{"compound": "PtGe3Ni2Si3", "space_group": "Amm2", "system": "at 8 gigapascals", "method": "r2SCAN", "remark": "doubtful", "density of states within about 0.2 eV of the Fermi energy [states/eV per atom]": 0.361}
{"compound": "Fe3Co2Mn", "space_group": "P-3m1", "method": "WC", "density of states within about 0.2 eV of the Fermi energy [states/eV per atom]": 0.987, "degree of spin polarisation around EF [%]": 29.59, "maximum site-projected spin moment [Bohr magnetons]": 2.642}
{"compound": "HFeOSe", "space_group": "Pm", "system": "(010) biaxial strain, ε = -2%", "method": "r2SCAN", "density of states within about 0.2 eV of the Fermi energy [states/eV per atom]": 0.196, "maximum site-projected spin moment [Bohr magnetons]": 3.834, "E(ε) − E(0) [meV per atom]": 2.806, "average in-plane stress (σxx + σyy)/2 (tensile > 0) [GPa]": -1.478}
{"compound": "Fe3NiSi4", "space_group": "R3", "system": "at 7.5 gigapascals", "method": "LAK", "density of states within about 0.2 eV of the Fermi energy [states/eV per atom]": 0.280, "degree of spin polarisation around EF [%]": -57.60, "maximum site-projected spin moment [Bohr magnetons]": 0.804}
{"compound": "NbSn", "space_group": "Pm-3m", "method": "r2SCAN", "density of states within about 0.2 eV of the Fermi energy [states/eV per atom]": 0.821, "Fermi velocity averaged over the Fermi surface [10⁵ m/s]": 4.771, "relative energy vs. the I4/mmm polymorph [meV per atom]": 204.8}
{"compound": "Hf3FeRh2", "space_group": "P4/mmm", "system": "(001) biaxial strain, ε = -1.2%", "method": "r2SCAN", "density of states within about 0.2 eV of the Fermi energy [states/eV per atom]": 0.671, "degree of spin polarisation around EF [%]": 22.11, "maximum site-projected spin moment [Bohr magnetons]": 1.576, "average in-plane stress (σxx + σyy)/2 (tensile > 0) [GPa]": -3.114}
{"compound": "211 MAX phase vanadium aluminum carbide", "system": "(11-20) biaxial strain, ε = -1.6%", "method": "r2SCAN", "density of states within about 0.2 eV of the Fermi energy [states/eV per atom]": 0.522, "E(ε) − E(0) [meV per atom]": 7.737, "average in-plane stress (σxx + σyy)/2 (tensile > 0) [GPa]": -6.574}
{"compound": "ZnPbTi4N2", "space_group": "P-6m2", "method": "r²SCAN-L", "density of states within about 0.2 eV of the Fermi energy [states/eV per atom]": 0.609}
{"compound": "ScPt5In2", "space_group": "I4/mmm", "method": "PBEsol", "density of states within about 0.2 eV of the Fermi energy [states/eV per atom]": 0.294}
{"compound": "Ru4IrNi", "space_group": "P3m1", "method": "PBEsol", "density of states within about 0.2 eV of the Fermi energy [states/eV per atom]": 0.953}
{"compound": "Bi2RuFeO6", "space_group": "C2/m", "method": "PBEsol", "density of states within about 0.2 eV of the Fermi energy [states/eV per atom]": 0.625, "degree of spin polarisation around EF [%]": -32.80, "maximum site-projected spin moment [Bohr magnetons]": 3.049}
{"compound": "MgZr4N5", "space_group": "Immm", "method": "HSE06", "density of states within about 0.2 eV of the Fermi energy [states/eV per atom]": 0.203}